1. Zr9W4Ni in P63/mmc: DFT-r2SCAN volume 20.3 Å³/atom
2. ScMn2BiO6 in R3, rhombohedral: r²SCAN+U volume 11.7 Å³/atom
3. ZrAgAuIn in F-43m: DFT-r2SCAN volume 19.3 Å³/atom
4. Pd5Te in C2/m, monoclinic: DFT-r2SCAN volume 16.2 Å³/atom